{"formula": "GaSiAsO5", "sg": "Cmcm", "xc": "r2SCAN+rVV10", "net magnetic moment μ [Bohr magnetons per atom]": 0.00}